Compound  Symmetry  System  Theory  Atomic volume [Å^3/atom]
Hf$_{3}$Nb$_{2}$S$_{10}$  #139  -  MACE-MPA-0 (machine-learned potential)  20
MoReS2Se2  P3m1  -  r2SCAN+rVV10  19
InAl2P3  P3m1  -  rVV10  20
Co$_{2}$Ni$_{5}$Al$_{7}$  #10  under biaxial strain of +1.2% in the (010) plane  MACE-MPA-0 (machine-learned potential)  12